Calculated properties

Formula; Case; Functional; Remark; Mean initial-state chemical shift in O 1s binding energy with respect to the same sites in the defect-free host [eV]
amorphous mixed oxide of indium, gallium and zinc in the atomic proportions 2:3:1; "14 O atoms (those within 4 Å of the defect) at interstitial H (charge -1; as H on metal; nearest metals In at 1.9 Å, In at 2.0 Å, Ga at 2.7 Å, In at 3.1 Å and Zn at 3.2 Å)"; r²SCAN; "not checked against measurements; a learned potential made the glass; usually not the lowest form at this charge; includes a lasting rearrangement of the glass; without the cell's charged background, about 0.2 eV higher per unit of positive charge"; -0.19
amorphous mixed oxide of indium, gallium and zinc in the atomic proportions 10:1:1; "13 non-hydroxyl O atoms (those within 4 Å of the defect) at interstitial H (charge -1; as a hydroxyl; nearest metals Ga at 2.7 Å, Zn at 2.7 Å, In at 2.8 Å, In at 3.0 Å and In at 3.2 Å)"; r²SCAN; "not checked against measurements; a learned potential made the glass; it may ionize in a larger cell; metals trap two of the electrons, and in HSE06 such forms are almost never as stable as charge +1; includes a lasting rearrangement of the glass; without the cell's charged background, about 0.2 eV higher per unit of positive charge"; -0.05